DFT results

compound; symmetry; method; result
Li2CdSnBr6; R3; r²SCAN+rVV10; Br 4p-band center vs. VBM (occupied states) -2.24 eV
CuAl5Te8; C2; r²SCAN+rVV10; Te 5p-band center vs. VBM (occupied states) -2.90 eV
KTlBr2; P4/mmm; r²SCAN+rVV10; Br 4p-band center vs. VBM (occupied states) -2.16 eV
CsGaTe2; C2/c; r²SCAN+rVV10; "Te 5s-band center vs. VBM (occupied states) -10.33 eV; n(Te 5p) per atom summed over filled states 4.6; Te 5p-band center vs. VBM (occupied states) -1.59 eV"
Ga2TeSeS; Cc; r²SCAN+rVV10; "Te 5p-band center vs. VBM (occupied states) -2.50 eV; n(Se 4p) per atom summed over filled states 4.4; Se 4p-band center vs. VBM (occupied states) -3.93 eV; n(S 3p) per atom summed over filled states 4.5; S 3p-band center vs. VBM (occupied states) -4.26 eV"
KCaCeBr6; P-31c; r²SCAN+U; Br 4p-band center vs. VBM (occupied states) -2.28 eV
BaPbMgTe3; P21/m; r²SCAN+rVV10; "Te 5s-band center vs. VBM (occupied states) -10.26 eV; n(Te 5p) per atom summed over filled states 5.0; Te 5p-band center vs. VBM (occupied states) -1.66 eV"
BaIn2SnBr6; R3; r²SCAN+rVV10; "Sn 5s-band center vs. VBM (occupied states) -5.24 eV; n(Sn 5p) per atom summed over filled states 1.4; n(Br 4p) per atom summed over filled states 5.5; Br 4p-band center vs. VBM (occupied states) -2.27 eV"
InSeBr; P21/c; r²SCAN+rVV10; Br 4p-band center vs. VBM (occupied states) -2.14 eV
BiTeAt; P3m1; r²SCAN+rVV10; "Te 5p-band center vs. VBM (occupied states) -1.95 eV; n(At 6p) per atom summed over filled states 5.2; At 6p-band center vs. VBM (occupied states) -1.87 eV"
ScPaTe4; P2/m; r²SCAN+rVV10; "Te 5s-band center vs. VBM (occupied states) -10.20 eV; n(Te 5p) per atom summed over filled states 4.3; Te 5p-band center vs. VBM (occupied states) -1.81 eV"
CsBaUCl6; P-31c; r²SCAN+U; "U 5f-band center vs. VBM (occupied states) -0.06 eV; n(Cl 3p) per atom summed over filled states 5.6; Cl 3p-band center vs. VBM (occupied states) -4.00 eV"